First-principles data

## LuWO4 in P2/c
r²SCAN+U+rVV10 results
remark: without LO-TO splitting
maximum zone-center phonon frequency (no LO-TO splitting): 828 cm⁻¹

## ZrSnO4 in P2/c, monoclinic
r²SCAN results
remark: without LO-TO splitting
maximum zone-center phonon frequency (no LO-TO splitting): 750 cm⁻¹

## monoclinic fergusonite lutetium niobate
HSE06 results
remark: without LO-TO splitting
maximum zone-center phonon frequency (no LO-TO splitting): 832 cm⁻¹

## HgCd4Te5 in I-4
r²SCAN results
remark: without LO-TO splitting
maximum zone-center phonon frequency (no LO-TO splitting): 150 cm⁻¹

## BaLu2O4 in Pnma, orthorhombic
r²SCAN results
remark: without LO-TO splitting
maximum zone-center phonon frequency (no LO-TO splitting): 576 cm⁻¹

## Tl2SeBr6 in I4/m, tetragonal
HSEsol results
remark: without LO-TO splitting
maximum zone-center phonon frequency (no LO-TO splitting): 220 cm⁻¹

## chalcopyrite MgSnAs2
r²SCANh results
remark: without LO-TO splitting
maximum zone-center phonon frequency (no LO-TO splitting): 292 cm⁻¹

## stannite Cu2ZnSiTe4
r²SCAN+rVV10 results
remark: without LO-TO splitting
maximum zone-center phonon frequency (no LO-TO splitting): 352 cm⁻¹

## Ca5V3O13 in P63/m, hexagonal
r²SCAN results
remark: without LO-TO splitting
maximum zone-center phonon frequency (no LO-TO splitting): 949 cm⁻¹

## ordered Ba0.5Sr0.5O in R-3m, rhombohedral
r²SCANh results
remark: without LO-TO splitting
maximum zone-center phonon frequency (no LO-TO splitting): 417 cm⁻¹

## Sr5W2N7 in P-1, triclinic
r²SCAN results
remark: without LO-TO splitting
maximum zone-center phonon frequency (no LO-TO splitting): 902 cm⁻¹

## CaHfBr6 in P-31m, trigonal
PBE0 results
remark: without LO-TO splitting
maximum zone-center phonon frequency (no LO-TO splitting): 257 cm⁻¹

## SrLa2Bi2Mg3O12 in P1, triclinic
r²SCANh results
remark: without LO-TO splitting
maximum zone-center phonon frequency (no LO-TO splitting): 648 cm⁻¹

## RbLaO2 in R-3m, rhombohedral
r²SCANh results
remark: without LO-TO splitting
maximum zone-center phonon frequency (no LO-TO splitting): 424 cm⁻¹

## Ba3HfNb4O15 in P4bm, tetragonal
r²SCANh results
remark: without LO-TO splitting
maximum zone-center phonon frequency (no LO-TO splitting): 896 cm⁻¹

## Li2CaGeO4 (lithium calcium germanate) in I-42m, tetragonal
r²SCAN results
remark: without LO-TO splitting
maximum zone-center phonon frequency (no LO-TO splitting): 723 cm⁻¹

## Zn2VN3 in Cmc21, orthorhombic
r²SCAN results
remark: without LO-TO splitting
maximum zone-center phonon frequency (no LO-TO splitting): 835 cm⁻¹

## Mg2Nb2VO8 in C2/c
r²SCAN+U results
remark: without LO-TO splitting
maximum zone-center phonon frequency (no LO-TO splitting): 812 cm⁻¹

## InAl3N4 in Cm
r²SCANh results
remark: without LO-TO splitting
maximum zone-center phonon frequency (no LO-TO splitting): 752 cm⁻¹

## Mn3PaO6 in P1
r²SCAN results
remark: without LO-TO splitting
maximum zone-center phonon frequency (no LO-TO splitting): 622 cm⁻¹

## ZrSn2O6 in P42/mnm, tetragonal
r²SCAN results
remark: without LO-TO splitting
maximum zone-center phonon frequency (no LO-TO splitting): 763 cm⁻¹

## TaO(AsO4) in Pnma, orthorhombic
HSE06 results
remark: without LO-TO splitting
maximum zone-center phonon frequency (no LO-TO splitting): 1097 cm⁻¹

## TlAlTe2 in I4/mcm, tetragonal
r²SCAN+rVV10 results
remark: without LO-TO splitting
maximum zone-center phonon frequency (no LO-TO splitting): 342 cm⁻¹

## CsYO2 in P63/mmc, hexagonal
r²SCANh results
remark: without LO-TO splitting
maximum zone-center phonon frequency (no LO-TO splitting): 508 cm⁻¹